Computed values

Crystal & Symmetry & System & Functional & Result & observed \\
\hline
CaCuO2 & P4/mmm & +3% biaxial strain in the (100) plane & PET-OMAD-S (machine-learned potential) & mean atomic volume 12 Å3/atom & - \\
Sc$_2$Se$_3$ & Immm, #71 & +0.5% uniaxial strain along [010] & DFT (r2SCAN) & theoretical VBM–CBM gap 1.0 eV & unstrained Sc2Se3 (Fddd): band gap = 2.13 eV \\